Simulation summary

GGA-PBEsol gives Ta₂MnFeIr₂Al₂ [P-4m2, no. 115] a density of 13.59 g/cm³, a mean distance to the nearest neighbour of 2.622 Å, a lattice constant a of 4.283 Å, a lattice constant c of 6.067 Å and a mean distance from the Ta site to its 8 nearest neighbours of 2.624 Å. GGA-PBEsol gives NbFe₂Ni₅ [I4/mmm, no. 139] (in the unit cell of CrFe₂Ni₅) a calculated band gap of 0.0 eV. SevenNet-l3i5+D3(BJ) (machine-learned potential) predicts that Ba₃Mg₂Cu₂Sb₄ [P-3m1, no. 164] has a lowest optical phonon at the zone centre (negative if imaginary) of 34.10 cm⁻¹. PET-OMAD-S (machine-learned potential) gives TiSi [P4/mmm, no. 123] (in the unit cell of TiAl) an elastic constant C11 of 181.4 GPa, an elastic constant C12 of 4.39 GPa, an elastic constant C13 of 28.85 GPa, an elastic constant C33 of 172.0 GPa and an elastic constant C44 of 50.65 GPa.